DFT results

Cu6Sn (P21/m) was studied in r2SCAN, where its formation energy equals 0.03 eV/atom. In₃SbS₄ (P-1) was studied in r2SCAN+rVV10, where its formation energy equals -0.62 eV/atom. BaMn3S4 (Pa-3) was studied in r2SCAN, where its formation energy equals -1.38 eV/atom. AlCuBi₂S₅ (Cmc2₁) was studied in r2SCAN+rVV10, where its formation energy equals -0.64 eV/atom. Within r2SCAN+rVV10, Nb₃SbS₆ (P-6m2) is found to have a formation energy of -1.09 eV/atom. Within r2SCAN, Rh₃TaGe₃ (P1) is found to have a formation energy of -0.51 eV/atom. Within r2SCAN+rVV10, ScBi3As4 (Pc) is found to have a formation energy of -0.39 eV/atom. Within r2SCAN, Ni12Ga7GeAs4 (P1) is found to have a formation energy of -0.33 eV/atom. Within r2SCAN, NbAlPtO₆ (P-42₁m) is found to have a formation energy of -2.23 eV/atom. Al₂CoSe₄ (P2₁/m) was studied in r2SCAN+rVV10, where its formation energy equals -0.78 eV/atom. Within r2SCAN+U, Fe₄SrO₇ (C2/c) is found to have a formation energy of -1.94 eV/atom. Within r2SCAN+U, Mo₃LaBa₃O₁₂ (P-1) is found to have a formation energy of -2.77 eV/atom. Cu2MnSnO4 (C2/m) was studied in r2SCAN+U, where its formation energy equals -1.44 eV/atom. Within r2SCAN+rVV10, LiAl(SO₃)₂·10H₂O (P1) is found to have a formation energy of -1.28 eV/atom. TiTe (P63/mmc) was studied in r2SCAN+rVV10, where its formation energy equals -0.78 eV/atom. ZnCu₂Ge₂ (P-3m1) was studied in r2SCAN, where its formation energy equals -0.02 eV/atom. Within r2SCAN, PtSrSe₂ (Cmcm) is found to have a formation energy of -1.23 eV/atom. AgNiSr (P2₁/m) was studied in r2SCAN, where its formation energy equals -0.14 eV/atom. Within r2SCAN, Mg3Co4Ge3 (P4/mmm) is found to have a formation energy of 0.01 eV/atom. FeMnO₂ (C2/m) was studied in r2SCAN+U, where its formation energy equals -1.69 eV/atom. Ti2CO2 (C2/m) was studied in r2SCAN+rVV10, where its formation energy equals -2.33 eV/atom. Within r2SCAN, Mn₂₁W₂B₆ (I4mm) is found to have a formation energy of -0.15 eV/atom. Mn₂Rb₇I₁₁ (P1) was studied in r2SCAN+U+rVV10, where its formation energy equals -1.43 eV/atom. Within r2SCAN, VTa₃ (Pnnm) is found to have a formation energy of -0.01 eV/atom.